First-principles data

crystal & symmetry & theory & lowest optical phonon frequency at Γ (imaginary shown as negative) [cm^-1] & relative permittivity ε_r (electronic contribution, averaged over directions) & static refractive index n(0) averaged over directions & optical anisotropy Δn (n_e − n_o) \\
\hline
Zn3Ga3Si2TaO14 & P321 & r2SCAN & -108.5 & 3.712 & 1.927 & 0.056 \\